Computed values

Q: What does r2SCAN+D3(BJ) give for NbV3O10 (Pm)?
A: The ρ_calc is 3.812 g/cc, the ⟨d_NN⟩ is 1.722 Å, the lattice constant a is 4.093 Å, the b-axis lattice constant is 3.614 Å, the c is 11.95 Å and the lattice parameter β (conventional cell) is 90.31 degrees.